Calculated properties

Calculations on chromium gallium boride (Cr$_2$GaB) in P6$_3$/mmc, #194 with PBEsol yield a single-crystal elastic constant C33 of 308.3 GPa, a single-crystal elastic constant C44 of 169.7 GPa, a ν (Hill average) of 0.242, a longitudinal wave velocity of the polycrystalline aggregate of 7.140 km/s, a polycrystalline shear wave velocity of 4.163 km/s and a Debye temperature derived from elastic moduli of 616.2 K.

With PBEsol, we obtain for intermetallic SrMg$_2$Sn$_2$ in I4/mmm, #139 a single-crystal elastic constant C33 of 74.46 GPa, a single-crystal elastic constant C44 of 10.62 GPa, a ν (Hill average) of 0.332, a longitudinal wave velocity of the polycrystalline aggregate of 3.722 km/s, a polycrystalline shear wave velocity of 1.865 km/s and a Debye temperature derived from elastic moduli of 206.2 K.

Calculations on SrCu2SiAs in I4mm with PBEsol yield a single-crystal elastic constant C33 of 155.0 GPa, a single-crystal elastic constant C44 of 64.73 GPa, a directionally averaged bare plasma frequency of 4.519 eV, an ω$_p$ (basal plane) of 4.752 eV, a Drude ħω_p (c-axis component) of 4.011 eV and a direction-averaged resistivity scaling figure of merit (ρ$_{0λ}$) of 18.41 10⁻¹⁶ Ω m².

With PBEsol, we obtain for sodium silver scandium chloride (NaAg$_2$ScCl$_6$) in R3, #146 a single-crystal elastic constant C33 of 41.91 GPa, a single-crystal elastic constant C44 of 9.01 GPa, a ν (Hill average) of 0.390, a longitudinal wave velocity of the polycrystalline aggregate of 3.561 km/s, a polycrystalline shear wave velocity of 1.515 km/s and a Debye temperature derived from elastic moduli of 178.8 K.